Bi2Sc3InSb2Te12, freestanding sheet / PBE / mixing enthalpy ΔH_mix with respect to BiIn2SbTe6 and BiSc2SbTe6 in the same 2D structure: 3.270 meV atom⁻¹